Calculated properties

r2SCAN+rVV10 run on a-Se44Ge27As23S6 (remark: a learned potential made the glass; this method failed its lab check; its conductivities tend to be low) finished: thermal conductivity (Allen-Feldman, 100 K) = 0.140 W/m-K, thermal conductivity (Allen-Feldman, 150 K) = 0.150 W/m-K, thermal conductivity (Allen-Feldman, 200 K) = 0.154 W/m-K, thermal conductivity (Allen-Feldman, 250 K) = 0.156 W/m-K, thermal conductivity (Allen-Feldman, 400 K) = 0.158 W/m-K, thermal conductivity (Allen-Feldman, 500 K) = 0.159 W/m-K
r2SCAN+rVV10 run on a-Zr0.54Hf0.38Ba0.08O0.77N0.77 (remark: a learned potential made the glass; this method failed its lab check; its conductivities tend to be low) finished: thermal conductivity (Allen-Feldman, 600 K) = 0.935 W/m-K
r2SCAN+rVV10 run on amorphous Ta43Zr43Y14 oxide (remark: a learned potential made the glass; this method failed its lab check; its conductivities tend to be low) finished: thermal conductivity (Allen-Feldman, 600 K) = 0.968 W/m-K
r2SCAN+rVV10 run on amorphous In40Ga32Zn28 oxide (remark: a learned potential made the glass; this method failed its lab check; its conductivities tend to be low) finished: thermal conductivity (Allen-Feldman, 100 K) = 0.457 W/m-K, thermal conductivity (Allen-Feldman, 150 K) = 0.597 W/m-K, thermal conductivity (Allen-Feldman, 200 K) = 0.692 W/m-K, thermal conductivity (Allen-Feldman, 250 K) = 0.757 W/m-K, thermal conductivity (Allen-Feldman, 400 K) = 0.855 W/m-K, thermal conductivity (Allen-Feldman, 500 K) = 0.884 W/m-K
r2SCAN+rVV10 run on a-SiO2-SrO-MgO (molar ratio 77:14:9) (remark: a learned potential made the glass; this method failed its lab check; its conductivities tend to be low) finished: thermal conductivity (Allen-Feldman, 100 K) = 0.415 W/m-K, thermal conductivity (Allen-Feldman, 150 K) = 0.570 W/m-K, thermal conductivity (Allen-Feldman, 200 K) = 0.679 W/m-K, thermal conductivity (Allen-Feldman, 250 K) = 0.758 W/m-K, thermal conductivity (Allen-Feldman, 400 K) = 0.899 W/m-K, thermal conductivity (Allen-Feldman, 500 K) = 0.951 W/m-K
r2SCAN+rVV10 run on a-HfO2-La2O3-Al2O3 (molar ratio 68.4:24.3:7.2) (remark: a learned potential made the glass; this method failed its lab check; its conductivities tend to be low) finished: thermal conductivity (Allen-Feldman, 600 K) = 0.877 W/m-K
r2SCAN+rVV10 run on a-In2O3-MgO-ZnO (molar ratio 43.9:28.8:27.3) (remark: a learned potential made the glass; this method failed its lab check; its conductivities tend to be low) finished: thermal conductivity (Allen-Feldman, 100 K) = 0.418 W/m-K, thermal conductivity (Allen-Feldman, 150 K) = 0.555 W/m-K, thermal conductivity (Allen-Feldman, 200 K) = 0.652 W/m-K, thermal conductivity (Allen-Feldman, 250 K) = 0.718 W/m-K, thermal conductivity (Allen-Feldman, 400 K) = 0.818 W/m-K, thermal conductivity (Allen-Feldman, 500 K) = 0.847 W/m-K
r2SCAN+rVV10 run on a-S46As29Ge15Te10 (remark: a learned potential made the glass; this method failed its lab check; its conductivities tend to be low) finished: thermal conductivity (Allen-Feldman, 100 K) = 0.140 W/m-K, thermal conductivity (Allen-Feldman, 150 K) = 0.153 W/m-K, thermal conductivity (Allen-Feldman, 200 K) = 0.160 W/m-K, thermal conductivity (Allen-Feldman, 250 K) = 0.163 W/m-K, thermal conductivity (Allen-Feldman, 400 K) = 0.168 W/m-K, thermal conductivity (Allen-Feldman, 500 K) = 0.169 W/m-K
r2SCAN+rVV10 run on a-ZrO2-Ta2O5-Al2O3-SiO2 (molar ratio 62.7:19:11.8:6.5) (remark: a learned potential made the glass; this method failed its lab check; its conductivities tend to be low) finished: thermal conductivity (Allen-Feldman, 600 K) = 1.02 W/m-K
r2SCAN+rVV10 run on a-SnO2-ZnO-Al2O3-Ga2O3 (molar ratio 47.3:34.3:10.7:7.7) (remark: a learned potential made the glass; this method failed its lab check; its conductivities tend to be low) finished: thermal conductivity (Allen-Feldman, 600 K) = 0.935 W/m-K
r2SCAN+rVV10 run on a-Hf0.74Mg0.19Al0.07O0.74N0.69 (remark: a learned potential made the glass; this method failed its lab check; its conductivities tend to be low) finished: thermal conductivity (Allen-Feldman, 100 K) = 0.376 W/m-K, thermal conductivity (Allen-Feldman, 150 K) = 0.515 W/m-K, thermal conductivity (Allen-Feldman, 200 K) = 0.626 W/m-K, thermal conductivity (Allen-Feldman, 250 K) = 0.709 W/m-K, thermal conductivity (Allen-Feldman, 400 K) = 0.846 W/m-K, thermal conductivity (Allen-Feldman, 500 K) = 0.889 W/m-K
r2SCAN+rVV10 run on amorphous Al55Ba35B10 oxide (remark: a learned potential made the glass; this method failed its lab check; its conductivities tend to be low) finished: thermal conductivity (Allen-Feldman, 600 K) = 0.706 W/m-K